First-principles data

Task: estimate the MS2 result for Ba2BiO6Pb in #12 (remark: doubtful: it includes the strain energy of another functional's geometry).
Answer: ΔH_mix relative to BaBiO3 (C2/m) and BaPbO3 (C2/m) -10.87 meV/atom